* ThNI [P4/nmm]: vdW-DF3-opt2 formation enthalpy -1.89 eV atom⁻¹
* silicon containing 10^17.5 Ga atoms/cm³ and 10^20 Sn atoms/cm³ as grown in a 10^−3 bar hydrogen ambient at 1200 °C: VASP (PBEsol with hybrid band edges) log10 of the free hole concentration p in cm⁻³ 17.44, acceptor ionization energy 0.0431 eV